Calculated properties

Within DFT-r2SCAN, In5 La4 Pt2 (space group P2/m, #10) is found to have a mean Bader basin volume (La) of 23.5 Å³, a mean Bader basin volume (Pt) of 26.6 Å³ and a mean Bader basin volume (In) of 31.3 Å³. Within DFT-r2SCAN, Hf2 In3 Mg3 (space group Pmmm, #47) is found to have a mean Bader basin volume (Mg) of 7.1 Å³, a mean Bader basin volume (Hf) of 26.5 Å³ and a mean Bader basin volume (In) of 31.3 Å³. Within DFT-r2SCAN, Cu1 Hf2 Mo1 (space group Fm3̄m, #225) is found to have a mean Bader basin volume (Hf) of 15.0 Å³, a mean Bader basin volume (Mo) of 23.0 Å³ and a mean Bader basin volume (Cu) of 16.7 Å³. Y3Ni2B2N3 (space group I4/mmm) was studied in DFT-r2SCAN, where its mean Bader basin volume (Y) equals 12.8 Å³, its mean Bader basin volume (Ni) equals 11.9 Å³, its mean Bader basin volume (B) equals 6.7 Å³ and its mean Bader basin volume (N) equals 14.8 Å³. cubic CsSnBr₃ was studied in r2SCAN+rVV10, where its mean Bader basin volume (Cs) equals 43.7 Å³, its mean Bader basin volume (Sn) equals 21.8 Å³ and its mean Bader basin volume (Br) equals 41.8 Å³. MgInAlS4 (space group Imma) was studied in DFT-r2SCAN, where its mean Bader basin volume (Mg) equals 5.6 Å³, its mean Bader basin volume (In) equals 14.6 Å³, its mean Bader basin volume (Al) equals 5.7 Å³ and its mean Bader basin volume (S) equals 29.2 Å³. Within DFT-r2SCAN, Bi1 In1 O6 W1 (space group P3̄1c, #163) is found to have a mean Bader basin volume (Bi) of 18.1 Å³, a mean Bader basin volume (In) of 11.6 Å³, a mean Bader basin volume (W) of 8.6 Å³ and a mean Bader basin volume (O) of 14.1 Å³. Hf1 K2 O12 Te3 (space group R3̄m, #166) was studied in DFT-r2SCAN, where its mean Bader basin volume (K) equals 23.6 Å³, its mean Bader basin volume (Hf) equals 9.8 Å³, its mean Bader basin volume (Te) equals 8.3 Å³ and its mean Bader basin volume (O) equals 15.5 Å³. Within DFT-r2SCAN, Ir2 K3 Mg1 O9 (space group P6₃/mmc, #194) is found to have a mean Bader basin volume (K) of 17.1 Å³, a mean Bader basin volume (Mg) of 4.6 Å³, a mean Bader basin volume (Ir) of 10.5 Å³ and a mean Bader basin volume (O) of 13.6 Å³. Br4 Hg7 P6 (space group P2₁/c, #14) was studied in DFT-r2SCAN, where its mean Bader basin volume (Hg) equals 25.9 Å³, its mean Bader basin volume (P) equals 20.4 Å³ and its mean Bader basin volume (Br) equals 34.1 Å³. Cr1 O6 W2 (space group P3, #143) was studied in r2SCAN+U, where its mean Bader basin volume (Cr) equals 7.6 Å³, its mean Bader basin volume (W) equals 10.4 Å³ and its mean Bader basin volume (O) equals 11.6 Å³. Within r2SCAN+rVV10, LiI·H₂O (space group Pmma, #51) is found to have a mean Bader basin volume (Li) of 3.7 Å³, a mean Bader basin volume (O) of 18.1 Å³, a mean Bader basin volume (H) of 2.5 Å³ and a mean Bader basin volume (I) of 48.8 Å³. Ba1 Mo1 Np1 O6 (space group C2, #5) was studied in r2SCAN+U, where its mean Bader basin volume (Ba) equals 26.2 Å³, its mean Bader basin volume (Np) equals 14.6 Å³, its mean Bader basin volume (Mo) equals 10.8 Å³ and its mean Bader basin volume (O) equals 16.4 Å³. Within DFT-r2SCAN, LaPtAu (space group Imm2) is found to have a mean Bader basin volume (La) of 20.9 Å³, a mean Bader basin volume (Pt) of 24.7 Å³ and a mean Bader basin volume (Au) of 24.5 Å³. Within DFT-r2SCAN, Co1 Pt3 V1 (space group C2/c, #15) is found to have a mean Bader basin volume (V) of 9.1 Å³, a mean Bader basin volume (Co) of 10.5 Å³ and a mean Bader basin volume (Pt) of 17.0 Å³. Within r2SCAN+rVV10, Cs3CaNp3S8 (space group R-3m) is found to have a mean Bader basin volume (Cs) of 37.3 Å³, a mean Bader basin volume (Ca) of 13.4 Å³, a mean Bader basin volume (Np) of 19.9 Å³ and a mean Bader basin volume (S) of 33.1 Å³. Sc3Cu2Ga4 (space group C2/m) was studied in DFT-r2SCAN, where its mean Bader basin volume (Sc) equals 11.6 Å³, its mean Bader basin volume (Cu) equals 18.1 Å³ and its mean Bader basin volume (Ga) equals 20.2 Å³. Rh2 Si1 Sn1 (space group P2₁/c, #14) was studied in DFT-r2SCAN, where its mean Bader basin volume (Rh) equals 17.7 Å³, its mean Bader basin volume (Sn) equals 17.8 Å³ and its mean Bader basin volume (Si) equals 11.0 Å³. Within DFT-r2SCAN, Al3 Ge1 Pu2 (space group R3̄m, #166) is found to have a mean Bader basin volume (Pu) of 22.4 Å³, a mean Bader basin volume (Al) of 16.4 Å³ and a mean Bader basin volume (Ge) of 24.7 Å³. Al2 Ca1 Ga2 (space group I4/mmm, #139) was studied in DFT-r2SCAN, where its mean Bader basin volume (Ca) equals 14.6 Å³, its mean Bader basin volume (Ga) equals 29.3 Å³ and its mean Bader basin volume (Al) equals 12.6 Å³. Within DFT-r2SCAN, Pd4Au3 (space group Immm) is found to have a mean Bader basin volume (Pd) of 15.1 Å³ and a mean Bader basin volume (Au) of 17.2 Å³. CaNiTi2O6 (space group C2/c) was studied in r2SCAN+U, where its mean Bader basin volume (Ca) equals 12.5 Å³, its mean Bader basin volume (Ni) equals 8.8 Å³, its mean Bader basin volume (Ti) equals 7.4 Å³ and its mean Bader basin volume (O) equals 14.0 Å³. Within r2SCAN+rVV10, C₃H₃KO₃ (space group P2₁/c, #14) is found to have a mean Bader basin volume (K) of 19.7 Å³, a mean Bader basin volume (H) of 6.7 Å³, a mean Bader basin volume (C) of 7.5 Å³ and a mean Bader basin volume (O) of 18.2 Å³. Within r2SCAN+rVV10, C₁₁H₁₂O₅S (space group P1̄, #2) is found to have a mean Bader basin volume (C) of 9.4 Å³, a mean Bader basin volume (H) of 5.4 Å³, a mean Bader basin volume (O) of 18.1 Å³ and a mean Bader basin volume (S) of 6.9 Å³.